| crystal | symmetry | system | theory | result |
|---|---|---|---|---|
| Ba2BiNbO6 | P4/mmm | - | DFT (PBE) | a 4.333 Å; c 8.660 Å; ρ 6.868 g/cm^3; mean nearest-neighbour (NN) spacing 2.271 Å |
| MnTe2Zn | No. 47 | +0.75% biaxial strain in the (010) plane | DFT (PBEsol) | a 3.996 Å; cell length b 3.960 Å; c 5.715 Å; ρ 6.895 g/cm^3; mean nearest-neighbour (NN) spacing 2.813 Å; shortest Zn nearest-neighbour distance 2.813 Å |